According to r2SCAN+rVV10, Cl$_6$H$_2$Ru (#15) has a depth of the opposite-spin VBM below the overall VBM of 0.39 eV and an energy separation between the spin-up and spin-down conduction band minima of 1.39 eV. According to r2SCAN+U, AsCrO$_6$Zn (#102) has a depth of the opposite-spin VBM below the overall VBM of 0.31 eV and an energy separation between the spin-up and spin-down conduction band minima of 1.48 eV. At the r2SCAN+U level, CaVSi2O7 (C2) shows a depth of the opposite-spin VBM below the overall VBM of 1.02 eV and an energy separation between the spin-up and spin-down conduction band minima of 0.83 eV. At the r2SCAN+U level, IrNiO$_6$Pd (#163) shows a depth of the opposite-spin VBM below the overall VBM of 0.02 eV and an energy separation between the spin-up and spin-down conduction band minima of 1.56 eV. According to r2SCAN+rVV10, Pu(IO3)4 (P42/n) has a depth of the opposite-spin VBM below the overall VBM of 0.79 eV and an energy separation between the spin-up and spin-down conduction band minima of 1.07 eV. At the r2SCAN+U level, PuTiO3Cl (C2/m) shows a depth of the opposite-spin VBM below the overall VBM of 2.63 eV and an energy separation between the spin-up and spin-down conduction band minima of 0.08 eV. At the r2SCAN+U level, MnO$_3$Zn (#62) shows a depth of the opposite-spin VBM below the overall VBM of 0.31 eV and an energy separation between the spin-up and spin-down conduction band minima of 0.78 eV. At the r2SCAN+U level, Co2As2O5 (P-1) shows a depth of the opposite-spin VBM below the overall VBM of 0.07 eV and an energy separation between the spin-up and spin-down conduction band minima of 0.26 eV. At the r2SCAN+U level, K6NpO6 (R-3) shows a depth of the opposite-spin VBM below the overall VBM of 0.20 eV and an energy separation between the spin-up and spin-down conduction band minima of 0.05 eV. According to r2SCAN, FeLa$_4$OS$_6$ (#186) has a depth of the opposite-spin VBM below the overall VBM of 0.55 eV and an energy separation between the spin-up and spin-down conduction band minima of 1.54 eV. According to r2SCAN+U, Br$_5$Na$_2$Pu (#63) has a depth of the opposite-spin VBM below the overall VBM of 0.74 eV and an energy separation between the spin-up and spin-down conduction band minima of 1.70 eV. At the r2SCAN+rVV10 level, F$_4$Ir (#64) shows a depth of the opposite-spin VBM below the overall VBM of 0.26 eV and an energy separation between the spin-up and spin-down conduction band minima of 0.69 eV.